DFT results

compound  case  functional  remark  ⁶⁹Ga principal hyperfine coupling constant (smallest in magnitude) [MHz]  middle principal value of A(⁶⁹Ga) by magnitude [MHz]  ⁶⁹Ga A-tensor eigenvalue of largest magnitude [MHz]
hexagonal gallium nitride  As incorporated on the N sublattice complexed with Ca incorporated on the Ga sublattice, charge +2, spin 1/2, about C1 symmetry, nucleus: Ga with 3 N at 1.88 to 1.89 Å, 2.79 Å from the atom with the most spin  HSE06  the isotropic part lacks core polarization  -2.70  -20.2  -20.4
monoclinic gallium oxide  Hg incorporated on the Ga sublattice, charge +1, spin 1, on the Ga site with 6 O at a mean 2.00 Å, about Cs symmetry, nucleus: Ga with 6 O at 1.92 to 2.08 Å, 3.14 Å from the atom with the most spin, mean of 2 alike  HSE06  the isotropic part lacks core polarization  -24.4  -25.1  -25.4